First-principles data

The reaction O-H* + HfCp(OMe)3 → O-Hf(OMe)3* + CpH (HfCp(OMe)3 = (cyclopentadienyl)trimethoxohafnium) at a full inhibitor layer of butanethiol (bound by BuSH + OH* → C4H9S* + H2O; 3.3 per nm²), less one molecule per cell, on amorphous HfO2 with 6.7 OH per nm² (1.19 nm² cell, gas at 10 Pa) was studied in transition-state theory on HSE06-D3(BJ)//r2SCAN+rVV10 (remark: not checked against measurements; one patch of a glass that a learned potential made; with estimated vibrations), where its log10(k/s⁻¹) from the adsorbed state at 250 °C equals -2.4.
Within optB88-vdW//r2SCAN+rVV10, GaCl3 adsorbed on a full inhibitor layer of aniline (bound by aniline → C6H6N* + ½ H2; 4.5 per nm²) on pristine TiN(100) (1.78 nm² supercell) (remark: not checked against measurements; its electronic state is in doubt) is found to have a molecular adsorption energy (negative if bound) of -0.94 eV.